GFN1-xTB (tight binding) run on ordered Sn0.125Ge0.25Si0.625 (#25) finished: theoretical gap between filled and empty levels = 0.000 eV
hybrid DFT (HSE06) run on Ga4PAs3 (Pm), neutral P vacancy (site 1 of 2), 32-atom cell finished: theoretical gap between filled and empty levels = 0.000 eV